Calculated properties

1. LaHg$_2$Bi (P4/mmm): r²SCAN modulus of rigidity 21 GPa, elastic modulus (E) 55 GPa
2. Mg$_3$Hg$_2$Se$_5$ (I$\bar{4}$m2): r2SCANh theoretical smallest direct band-gap energy E$_g$,dir 1.48 eV, theoretical electronic band gap E$_g$ with SOC included 1.39 eV, density 5.27 g/cm³, E$_{hull}$ (compound itself excluded from the hull) 10 meV atom⁻¹
3. CuAl$_3$P$_2$Te$_2$ (P$\bar{4}$m2): PBEsol, with the gap widened to HSE06's ε$_∞$ (scissor-corrected to the HSE06 gap) 8.0, static permittivity ε$_s$ (HSE06-corrected band gap) 9.9
4. CuTaO$_3$ (R$\bar{3}$c): HSE06 total (electronic + ionic) dielectric constant 270
5. Ba5YO6 (C2/m): rev-vdW-DF2 magnetization M 0.0 Bohr magnetons per atom
6. CuCdAlTe$_3$ (Cm): HSE06 (remark: with a line 80% as strong at 330 cm⁻¹) HSE06 frequency of the most intense IR mode 249 cm⁻¹
7. MgGa$_2$GeN$_4$ (I$\bar{4}$2m): r²SCAN density 5.25 g/cm³, E$_{hull}$ (compound itself excluded from the hull) 23 meV atom⁻¹, energy of cohesion 4.45 eV per atom
8. Th$_4$Co$_3$Sb$_8$ (P$\bar{4}$m2): r2SCAN+rVV10 modulus of rigidity 50 GPa, elastic modulus (E) 128 GPa
9. YAu (Cmcm): r²SCAN magnetization M 0.0 Bohr magnetons per atom
10. VCo$_2$Ni (R$\bar{3}$m): PBEsol (remark: the magnetic order is undecided) magnetization M 0.2 Bohr magnetons per atom
11. Ca$_2$BeN$_2$ (I4/mmm): r²SCAN interband spacing to the next-higher band at the electron band edge 1.55 eV, minimum splitting between the top two valence bands near the VBM 0.00 eV, smallest principal effective mass of holes 0.76 m0, m$_h$* along the heaviest direction 16.87 m0, splitting between the spin-up and spin-down valence band maxima 0.00 eV, energy separation between the highest and second-highest valence bands at the VBM k-point 0.00 eV
12. Ti10Ga3Sb3 (Fmm2): r²SCAN magnetization M 0.0 Bohr magnetons per atom
13. lithium niobate-type magnesium metagermanate: r²SCAN density 5.09 g/cm³, energy of cohesion 5.09 eV per atom [measured: MgGeO3 (ilmenite, R-3): density 4.97 g/cm³]
14. zinc-blende aluminium phosphide (F$\bar{4}$3m): r²SCAN heat of formation -0.7 eV per atom [measured: formation enthalpy -39.8 kcal/mol, or -0.863 eV/atom (298 K)]
15. alpha-Cu3V2O8 (P-1): r2SCAN+U modulus of rigidity 34 GPa, elastic modulus (E) 90 GPa
16. (10$\bar{1}$1)-oriented Zr$_2$GeTe surface (P6$_3$/mmc): r²SCAN specific surface energy 1.2 J m⁻²
17. KAu3Cd2 (Cmcm): r²SCAN mean atomic volume 25 Å³ per atom
18. LiHf$_3$Te$_6$ (P$\bar{3}$m1): the Boltzmann equation for a metal (r2SCAN, scaled by Ziman's formula, with PBEsol's spin-orbit correction) phonon-limited resistivity at 77 K from the Ziman formula (r2SCAN, including any spin-orbit correction) 29.83 μΩ cm
19. (310)-oriented Nb$_3$Ga$_2$ surface (P4/mbm): r²SCAN work function φ 4.2 eV
20. CsCu$_3$TiSe$_4$ (P2): r2SCAN+rVV10 compression modulus 25 GPa
21. (112)-oriented MgGaAl surface (Pnma): r²SCAN work function φ 4.1 eV
22. HfV$_2$O$_6$ (P4$_2$/mnm): r2SCAN+U density 6.49 g/cm³, E$_{hull}$ (compound itself excluded from the hull) 51 meV atom⁻¹
23. Mn2TiO4 (Pnma): r2SCAN+U (remark: without scattering by spins) a-axis lattice thermal conductivity κ$_{lat}$ at 300 K (r2SCAN+U, phonon BTE) 1.37 W/m·K, κ$_{lat}$,b (300 K, BTE, r²SCAN+U) 2.71 W/m·K, c-axis lattice thermal conductivity at 300 K from the Boltzmann transport equation with r2SCAN+U 2.61 W/m·K, largest principal value of the r2SCAN+U BTE lattice thermal conductivity tensor at 300 K 2.71 W/m·K, average lattice thermal conductivity of the isotopically pure crystal at 300 K (BTE, r2SCAN+U) 2.24 W/m·K
24. NbGa$_3$ (I4/mmm): r2SCAN with the coupling to phonons linear specific heat coefficient γ$_{el}$ (r2SCAN, incl. any SOC correction) 1.69 mJ/(mol K²)